Computed values

## CdZn3Au2Ga2S8 (P1)
HSE results
κph(300 K) along a from HSE06 Boltzmann transport calculations: 0.41 W/m·K
BTE-calculated LTC along the b axis at room temperature using HSE06: 0.35 W/m·K
lattice thermal conductivity along the c axis at room temperature (BTE, HSE06): 0.41 W/m·K
phonon mean free path at 50% cumulative lattice thermal conductivity at room temperature (BTE, HSE06): 2.0 nm
mean phonon thermal conductivity κph at room temperature for isotopically pure material (Boltzmann transport, HSE06): 0.39 W/m·K
4-phonon scattering normalised by total scattering for heat-transporting modes at room temperature (phonon Boltzmann equation, HSE06 hybrid DFT): 24.7 %

## CrSbO4 (chromium antimonate) (I41md)
HSE results
calculated direct band gap: 3.33 eV

## Sr2NH (R-3m)
r²SCANh results
formation energy per atom: -0.75 eV atom⁻¹

## α-Ta2C (P-3m1)
r²SCAN results
ħω_p (r²SCAN): 3.85 eV
r2SCAN resistivity of a square wire of width 8 nm at room temperature: 38.4 μΩ·cm
phonon contribution to the resistivity at 77 K (Ziman formula, r2SCAN meta-GGA): 1.83 μΩ·cm
Drude mean free time of electrons at room temperature from the r2SCAN functional: 23.8 fs
temperature coefficient of the phonon-limited resistivity at room temperature in r2SCAN: 0.408 % per K
ratio of the resistivity along the least conductive direction to that along the most conductive: 1.26

## chalcopyrite lithium indium telluride, temperature: 300, mass of: Li, mass: 63.5
Boltzmann equation in r²SCAN+rVV10, with Li's mass set to 63.5 results
average lattice thermal conductivity at room temperature (BTE, r2SCAN) with the atomic mass of one element changed: 3.06 W/m·K
largest eigenvalue of κ_lat (r2SCAN, phonon BTE, T = 300 K, one element's mass altered): 3.64 W/m·K
smallest principal component of the lattice thermal conductivity tensor at room temperature from the Boltzmann transport equation with r²SCAN and a modified mass for one element: 2.78 W/m·K
ratio of κph along the most conductive direction to that along the least conductive at room temperature with one element assigned a different mass (Boltzmann transport, r²SCAN meta-GGA): 1.31
direction-averaged κL at room temperature without isotope scattering (r2SCAN phonon BTE, modified atomic mass for one element): 3.11 W/m·K
mean fractional linewidth ⟨Γ/ω⟩ at room temperature from the phonon BTE (r2SCAN, one element assigned a different mass): 1.34 %

## HfO2 (hafnium oxide) (P-3m1)
Boltzmann equation in r²SCAN+rVV10 results
off-diagonal fraction κOD/κL at room temperature (BTE, r2SCAN): 1.00 %
r2SCAN Boltzmann-equation mean phonon linewidth relative to frequency at room temperature: 2.50 %

## LaCoGeN (P4/nmm)
r²SCAN results
atomic volume: 15.9 A^3/atom

## Ho2O2S (holmium oxysulfide) (P-3m1), temperature: 300
HSE results
lattice thermal conductivity along the c axis at room temperature (BTE, HSE06): 10.92 W/m·K

## NaMnAs (P4/nmm), double counting: following, bands: r2scan, kelvin: 600, wavelength: 5000
r²SCAN+DMFT at 600 K with no U on the anions results
DMFT reflectance at 5000 nm: 24 %
optical absorption coefficient α at λ = 5000 nm (DMFT): 0.0 per μm
E(α = 5 μm⁻¹) in DMFT (insulator): 1.5 eV
DMFT solar absorptance of an insulating film 200 nm thick: 69 %

## Tc12Fe17 (I-43m)
r²SCAN results
crystallographic density Dx: 9.05 g/cc
formation energy ΔEcp relative to the most competing phases: 157 meV per atom
atomization energy per atom: 5.17 eV atom⁻¹
density of states at the Fermi level: 0.67 per eV per atom

## BaCuBi (P63/mmc)
r²SCAN results
crystallographic density Dx: 7.35 g/cc
formation energy ΔEcp relative to the most competing phases: 52 meV per atom
atomization energy per atom: 3.41 eV atom⁻¹
density of states at the Fermi level: 0.03 per eV per atom

## Ca2GeSiN4 (Pc)
r²SCAN results
formation energy per atom: -1.13 eV atom⁻¹

## ordered InSb0.5P0.5 (I-42d)
r²SCAN results
bulk modulus: 54 GPa

## Na2PdH2 (I4/mmm)
r²SCAN results
magnetization M: 0.00 μB per atom

## 1T-SiTe2 (P-3m1)
r²SCAN+D4 results
bulk modulus: 31 GPa

## RuNbO4 (I41md), (310) surface
r²SCAN results
E_surf: 1.42 J/m^2

## AgCuCdGeSe4 (I-4)
HSE results
calculated direct band gap: 0.78 eV

## Ti4SiC2 (Cmcm)
linear response in r²SCAN results
electron-phonon coupling parameter λel-ph: 0.31

## Pr5As4S (I4/m)
r²SCAN results
atomic volume: 27.6 A^3/atom

## K5AuI4 (I4/mmm), temperature: 600, bands: hse06, doping: 19
Boltzmann transport at a constant relaxation time (r²SCAN's bands fitted to HSE06's, with spin-orbit coupling) results
S (ne = 10¹⁹ cm⁻³, T = 600 K, constant τ): -387 uV/K
electron inertial (conductivity) effective mass at 600 K for n = 10¹⁹ cm⁻³: 0.66 m0
electron Fermi-surface complexity factor (carrier density 10¹⁹ cm⁻³, T = 600 K): 1.9
peak thermoelectric power factor (PF) for electrons at 600 K with a constant relaxation time of 10 fs: 15.3 μW/(cm K²)
peak thermoelectric power factor (PF) for electrons along the most favorable axis at 600 K with a constant relaxation time of 10 fs: 23.0 μW/(cm K²)
best-to-worst-axis S²σ ratio at 600 K, at the electron concentration that maximises the best-axis S²σ: 1000

## carlfriesite (CaTe3O8)
HSE results
formation energy per atom: -1.39 eV atom⁻¹

## CuPt2S4 (Fd-3m), temperature: 300
r²SCAN results
four-phonon scattering rate of heat-carrying phonons normalized to their total rate at room temperature (Boltzmann equation, r2SCAN functional): 8.1 %
Λ at κ_cum/κL = 0.5 (r2SCAN phonon BTE, 300 K): 81.0 nm

## URuSi (Pnma), (201) surface
r²SCAN results
E_surf: 1.81 J/m^2

## LaCu2Sb2 (P4/nmm)
r²SCAN results
calculated band-gap energy: 0.00 eV